copper in Fm-3m, no. 225, I–vacancy complex, nearest neighbors of I: 12 Cu by PBEsol on rescaled r2SCAN geometries (remark: not checked against measurements; the small cell strains the interstitial, raising its energy) -> ZPE-uncorrected E_bind(I_i–vacancy) with attraction taken as positive 4.65 eV, zero-point-corrected vacancy binding energy E_bind of interstitial I (ZPE from r2SCAN, positive when binding is favorable) 4.65 eV